Mg2CdTe3 in Cc; r2SCAN+D3(BJ)-ATM; ΔHf -0.87 eV atom⁻¹
HfS in #109; SevenNet-0 (machine-learned potential); ΔHf -1.36 eV atom⁻¹
Mg2Y6C in C2/m; r²SCAN (remark: doubtful: it includes the strain energy of another functional's geometry); ΔHf -0.22 eV atom⁻¹
Ti3Mo in #225; revTPSS (remark: doubtful: it includes the strain energy of another functional's geometry); ΔHf 0.01 eV atom⁻¹
BaMg2Ti2O7 in #35; GGA-PBEsol; ΔHf -3.01 eV atom⁻¹
AgInSn3 in #12; GGA-PBEsol; ΔHf 0.03 eV atom⁻¹
Zn2SnSe2S2 in #3; GGA-PBEsol; ΔHf -0.54 eV atom⁻¹
PdIn2 in #225; HSE (remark: doubtful: it includes the strain energy of another functional's geometry); ΔHf -0.54 eV atom⁻¹
MoRhCo2 in #156; SOGGA (remark: doubtful: it includes the strain energy of another functional's geometry); ΔHf 0.12 eV atom⁻¹
Hf4FePt in #124; r²SCAN; ΔHf -0.41 eV atom⁻¹
ScHf4Rh5 in #123; HSE (remark: doubtful: it includes the strain energy of another functional's geometry); ΔHf -1.04 eV atom⁻¹
AgPd3Au2Sn8 in Pm; PET-MAD-S 1.6 (machine-learned potential); ΔHf -0.24 eV atom⁻¹
CoNiAgAl3 in #139; DFT-LDA; ΔHf -0.46 eV atom⁻¹
RhAsS in #31; DFT-LDA (remark: doubtful: it includes the strain energy of another functional's geometry); ΔHf -0.73 eV atom⁻¹
FeAsSe in P21/c; mBEEF (remark: doubtful: it includes the strain energy of another functional's geometry); ΔHf -0.30 eV atom⁻¹
TaPt2SSe5 in #8, 2D form, 1 ML; DFT-LDA (remark: doubtful: it includes the strain energy of another functional's geometry); ΔHf -0.38 eV atom⁻¹